Crystal	Symmetry	System	Method	Remark	Result
gaseous SiF2(OSiH3)⁺	-	singlet, cation of: difluoro(siloxo)silicon	ωB97X-D3(BJ)	-	Si(center)–F(ligand) distance 1.534 Å; Si(center)–O(ligand) distance 1.519 Å; F-Si-F angle (at the central atom) 114 degrees; F-Si-O angle (at the central atom) 123 degrees
gaseous AsFBr⁻	-	singlet, anion of: bromofluoroarsenic	PBE0-D3(BJ)//ωB97X-D3(BJ)	a ground state's spin is unsure	Eel(S = 1) − Eel(S = 0) -0.01 eV
Mo	#229	vacancy-mediated migration of Si, substitutional on the Mo site, paired with V_Mo	DFT (r2SCAN)	not checked against measurements	3D migration barrier 1.37 eV; E_saddle,max (solute hops) − E_min (solute–vacancy pair) 0.58 eV; solute–vacancy binding energy (positive = attractive) 0.16 eV
B20 CoSi(001) / 4 atomic planes of rock-salt TiN(001) / B20 CoSi(001) junction	-	lowest layer named first, shared in-plane supercell holding 1:2:1 surface cells, peak strain 2.4%, angle between close-packed rows across the lower interface 23°, across the upper 23°	r²SCAN + Landauer transport	this method missed its lab check on sharp joins of pure metals; an idealized interface; sensitive to the cell, as the crystal has few channels	Sharvin-corrected specific resistance 437 fΩ m²; mean electron reflection probability 96.4 %; G/A (Landauer) 0.002207 ×10¹⁵ S/m²
isolated system of one neutral phosphorus atom and one neutral molybdenum atom	-	lowest state found, head-on (180° c.m. scattering), c.m. energies	scalar-relativistic MP2	not checked against measurements	apsis of the collision at 1 eV 1.670 Å; apsis of the collision at 3 eV 1.610 Å; apsis of the collision at 10 eV 1.471 Å; apsis of the collision at 30 eV 1.274 Å; apsis of the collision at 300 eV 0.775 Å; apsis of the collision at 1000 eV 0.529 Å
the gas-phase ligand exchange Zn(C2H5)2 + BH3 → ZnH(C2H5) + BH2CH2CH3	-	-	CCSD(T)//ωB97X-D3(BJ)	not checked against measurements	enthalpy of reaction at 298 K -27.7 kJ mol⁻¹
amorphous In-Ga-Zn oxide (In:Ga:Zn = 3:1:1)	-	In atom (neighbours O at 2.08, 2.12, 2.17, 2.17 and 2.18 Å; nearest metal In at 3.24 Å; 2.22 Å from the defect) at an O vacancy (charge +2; the missing O was bonded to 2 In and 1 Ga; nearest metals Ga at 1.9 Å, In at 2.2 Å, In at 2.2 Å, In at 3.4 Å and In at 3.8 Å)	LAK ΔSCF on r²SCAN geometries	not checked against measurements; a learned potential made the glass; includes a lasting rearrangement of the glass; without the cell's charged background, about 0.2 eV higher per unit of positive charge	In 3d XPS binding energy shift vs. the mean over In atoms in the defect-free film 0.18 eV
amorphous In-Ga-Zn oxide (In:Ga:Zn = 1:1:2)	-	O atom (bonded to 3 In and 1 Ga; 3.31 Å from the defect) at an O vacancy holding two H (charge +2; as one H on metal and a hydroxyl; the missing O was bonded to 3 In and 1 Zn; nearest metals Zn at 1.9 Å, In at 2.0 Å, In at 2.3 Å, In at 2.9 Å and Zn at 3.7 Å)	LAK on r²SCAN geometries	such values missed their lab check; a learned potential made the glass	C_Q(¹⁷O) 1.86 MHz
polar Pca2_1 Hf0.5Zr0.5O2(001) slab between the (110) faces of two molybdenum electrodes shorted together	-	8 cation planes thick, ordered alloy, bcc Mo strained to fit the film, abrupt single-domain model, polarization counted from cubic fluorite, with 1 O removed for each outermost cation at its top interface, polarized away from the top interface	PBEsol with a finer k-mesh on r²SCAN+rVV10 geometries	not checked against measurements; includes any change in the interface's reconstruction	formation energy of the O-deficient interface from the stoichiometric one, referenced to O2 at 0 K without correction 4.31 eV per O removed
Cu dissolved interstitially in a-Si:H with 10% H	-	charge state +1, EF at midgap, averaged over the lowest-energy site of each cell	r²SCAN+rVV10 on r²SCAN geometries	not checked against measurements; a learned potential made the glass; the glass settled further in some cells	solution energy relative to bulk Cu 0.13 eV; solution energy relative to a free Cu atom -4.00 eV
HfO2	Pca21	interstitial Ar	DD-RSH-CAM	the carriers may be the host's own; a lower state may be missing; a further charge may be stable; this method missed its lab check	lowest stable defect charge state -2 e
Si44N62H26 supercell representing amorphous SiN:H with 20 at% H	-	reaction Si-N + H2S → Si-SH + H-N of one molecule with one Si-N bond, for one typical Si–N bond of length 1.77 Å, Si bound to 1 H and 3 N, departing N bound to 3 Si, Si–N–Si angles of 106° and 126° to this bond	r²SCAN+rVV10	the glass is a bond-switching model; other bonds change too	ΔE_ZPE for the reaction (starting from the free gas and the empty glass) 0.20 eV
a-Al2O3 with an OH site density of 7.2 sites/nm²	-	Mo(CO)6 adsorbed on a full inhibitor layer of (dimethylamino)dimethyl(octyl)silane (bound by SiMe2(nOct)(NMe2) + H* → SiC10H23* + C2H7N; 2.7 per nm²), less one molecule per cell,, cell footprint 1.11 nm²	HSE06-D3(BJ)//r²SCAN+rVV10	not checked against measurements; one patch of a glass that a learned potential made; the slab has a lower form	molecular adsorption energy (negative if bound) -0.62 eV
In3AlAs4	#215	N at an interstitial site, chemically ordered alloy	hybrid DFT (HSE06)	a lower state may be missing; this method missed its lab check	highest stable charge q 1 e
the gas-phase dissociative electron attachment e⁻ + BCl2(dmp) → BCl2 + dmp⁻	-	dmp: 3-dimethylaminopropyl	B2GP-PLYP-D3(BJ)//ωB97X-D3(BJ)	not checked against measurements	thermodynamic threshold energy at 0 K 5.40 eV
SiO2-on-Si3N4 structure	-	N atom (bonded to 3 Si at 1.71 to 1.78 Å; 3.4 Å from the defect's centre; 3.7 Å into the amorphous Si3N4 from the interface) at an N vacancy (charge -3; 5.8 Å into the amorphous Si3N4 from the interface) in a stack	PBEsol ΔSCF on HSE06 geometries	atoms' shifts narrowly missed their lab check; one small model of the interface; atoms move off their sites	final-state (screening) contribution to the N 1s binding energy shift relative to the same atom in the defect-free structure 0.00 eV
4H-SiC	P63mc	interstitial F next to interstitial F, in its lowest form at each charge	DFT (r2SCAN)	the pair may not be bound; not checked against measurements	lowest eigenvalue of the elastic dipole tensor in charge state -2, with the Fermi level at the VBM (positive for lattice expansion) 21.7 eV; middle of the three eigenvalues of the elastic dipole P, charge state q = -2, Fermi level pinned at the VBM, P > 0 for expansion 22.0 eV; most positive principal value of the elastic dipole tensor for charge state -2, Fermi level pinned at the VBM (positive for an expansive defect) 33.4 eV
t-ZrO2 (100) slab in vacuum (P42/nmc, 4 cation layers)	-	indexed with a = 3.6 Å, b = 3.6 Å, c = 5.2 Å, no adsorbates	PBEsol on r²SCAN+rVV10 geometries	not checked against measurements	E_rel of the parent crystal (reference: bulk monoclinic P21/c) 78.7 meV per cation
a parallel bilayer of MoSe2 midway between AbA BcB and AbA CaC stacking	-	sites lettered from the bottom, anions in capitals, doped by two symmetric gates, carriers at 300 K, atoms held fixed	rev-vdW-DF2	not checked against measurements	electronic free energy relative to AbA BcB stacking at an electron density of 3×10¹³ cm⁻² 17.30 meV per unit cell
Mo-site Cl in the (112)[1-10] symmetric tilt GB of MoSi2 (C11b)	-	solute concentration per unit boundary area: 1.22 nm⁻²	DFT (r2SCAN)	not checked against measurements	E_seg at the most stable site vs. the same site type in bulk MoSi2 (negative if bound) -2.13 eV
gas-phase reaction Mn(dmamp)2 → Mn(dmamp) + dmamp	-	dmamp: 1-dimethylamino-2-methyl-2-propoxo	ωB97M-V//PBE0-D3(BJ)	not checked against measurements; the functionals disagree widely	enthalpy of bond dissociation at 298 K 442.4 kJ mol⁻¹; Gibbs energy change on reaction at 298 K and 1 bar 375 kJ mol⁻¹; Gibbs energy change on reaction at 500 K and 1 bar 327 kJ mol⁻¹; Gibbs energy change on reaction at 700 K and 1 bar 279 kJ mol⁻¹
Si vacancy near the SiO2/4H-SiC(0001) and (000-1) interfaces	-	in 4H-SiC at a depth of 1.3 Å from its C-face (000-1) interface with SiO2 (no. 2), 4 C in the site's first shell	TASK	one site in one model; the defect moves or rebonds away from this site; the same calculation in HSE06 missed its lab check	defect effective U parameter centered on charge state +1 1.43 eV; defect effective U parameter centered on charge state 0 -0.12 eV; defect effective U parameter centered on charge state -1 0.99 eV
electron-induced loss of a singly charged fluorine cation from gas-phase WF5(OH) leaving neutral WF4(OH) and 2 free electrons	-	-	B2GP-PLYP-D3(BJ)//ωB97X-D3(BJ)	not checked against measurements	thermodynamic threshold energy at 0 K 22.19 eV
otherwise clean silicon(001)-2×1, strained by +3.0% in-plane	-	reaction H* + H* → H2(g) (recombinative desorption) at the two atoms of one dimer (Si-H and Si-H), cell cross-section 2.51 nm² parallel to the surface	RPBE//r²SCAN+rVV10	r2SCAN+rVV10 missed its lab check on barriers	activation energy Ea 2.33 eV; backward barrier from the adsorbed products 0.55 eV
monoclinic (P21/c) Hf0.5Zr0.5O2 with N on 3.12% of the anion sites and compensating vacancies on 1.56% of the O sites	-	stress-free, one quasi-random Hf16Zr16O61N2 cell	DFT (r2SCAN)	not checked against measurements	computed electronic band gap (counting any defect levels) 4.02 eV
H-free amorphous silicon oxycarbide with 9 at.% C (Si42C10O64 model)	-	one CH4 molecule, static geometry at the minimum-energy site of one simulation cell, centre 3.35 Å from the closest atom of the guest-free glass, closest contact H···O = 3.01 Å	r²SCAN+rVV10	the glass is a bond-switching model	7th highest harmonic frequency from the guest-only partial Hessian 1310 1/cm; 8th highest harmonic frequency from the guest-only partial Hessian 1310 1/cm; 9th highest harmonic frequency from the guest-only partial Hessian 1300 1/cm; 10th highest harmonic frequency from the guest-only partial Hessian 160 1/cm; 11th highest harmonic frequency from the guest-only partial Hessian 130 1/cm
transition state of the gas-phase reaction Si(CH3)3(N(CH3)2) + Si(OH)3(Si(OH)3) → Si(CH3)3(Si(OH)3) + Si(OH)3(N(CH3)2)	-	singlet path; second reactant: a molecular model of an oxygen vacancy, which is an Si-Si bond; surface modeled: silica	ωB97X-D3(BJ)	-	Si-N distance (breaking bond) 1.90 Å; bond order (Mayer) of the Si–N bond undergoing cleavage 0.71; breaking Si-Si bond distance 3.13 Å; MBO of the breaking Si–Si bond 0.23; length of the forming Si–Si bond 2.92 Å; Mayer bond order for the newly forming silicon–silicon bond 0.47
HfZrO4	#7	La dopant on a Hf site, polar orthorhombic phase, Hf and Zr in alternate (001) planes, charge +2, spin 3/2, about C1 symmetry, nucleus: O with 1 O at 2.08 Å, 1 Hf at 2.11 Å, 1 Zr at 2.11 Å and 1 La at 2.32 Å, 5.2 Å from the atom with the most spin	PBEsol on HSE06 geometries	a lower, rearranged state exists; the defect's images may have set the spin's place	isotropic hyperfine parameter a for ¹⁷O -12.6 MHz; ¹⁷O anisotropic hfi parameter (A∥ − a)/2 -23.1 MHz; ¹⁷O CQ -6.69 MHz; Voronoi spin population of the atom 0.441 electrons
hydroxylated α-cristobalite SiO2(101) with 4.9 single silanols per nm²	-	reaction O-Si(OEt)3* + H2O → O-Si(OH)(OEt)2* + EtOH (co-reactant's ligand exchange; following O-H* + Si(OEt)4 → O-Si(OEt)3* + EtOH; the grafted Si is bonded to one O of the surface), cell cross-section 1.63 nm² parallel to the surface	r²SCAN+rVV10	-	d(Si-O) of the new bond, product 1.63 Å; d(H-O) of the new bond, product 0.97 Å
gas-phase reaction Y(MeCp)3 + HF → Y(MeCp)2F + MeCpH	-	-	r²SCAN-D4//ωB97M-V	not checked against measurements; the reactants first form a complex; the barrier from the reactants' complex may be much higher	ΔH‡ (298 K), one step, relative to separated reactants -55.2 kJ mol⁻¹
tetragonal PbTiO3	-	Sn dopant on a Ti site, best-case growth conditions for incorporation, μ_Sn = -3.41 eV and μ_Ti = -7.96 eV with the elemental standard states as zero	r²SCAN with HSE06 band edges	not checked against measurements	formation energy E_f of the defect with charge 0 for a Fermi level at the top of the valence band 0.50 eV; energy of defect formation with the Fermi level at the gap centre 0.50 eV
Ruddlesden-Popper Sr4Ti3O10 supercell (2 f.u.) in which Ca replaces 4 of the Sr atoms	-	lowest arrangement found, stress-free, space group Aea2, the ideal Ruddlesden-Popper cell's axes a ≤ b	DFT (LDA)	the same calculation in PBEsol on the r2SCAN+rVV10 structure missed its lab check; the Ruddlesden-Popper cell can't hold tilts that may lower it	ε∞,aa 5.69; b-axis optical permittivity 5.69; high-frequency relative permittivity parallel to the c axis 5.53